First-principles data

Calculations on Ba₃Sn [P6₃/m, No. 176] with r2SCAN yield a DOS(EF) (with SOC) of 0.57 per eV per atom.
Calculations on CaLaAl₃O₇ [P2₁, No. 4] with r2SCAN yield a shear modulus of elasticity of 55.9 GPa, a tensile modulus of 145 GPa, a ν of 0.30, a density of 3.93 g cm⁻³, a B of 119 GPa and a universal elastic anisotropy index of 0.36.
With r2SCAN, we obtain for Ti₃PdO [I4/mcm, No. 140] a normalized volume derivative of the magnetic moment, (V/M)(dM/dV) of 5.03 and a B of 173 GPa.
Calculations on Rb₂La₂IrO₇ [R3̄c, No. 167] with r2SCAN yield an average volume per atom of 16 Å^3/atom.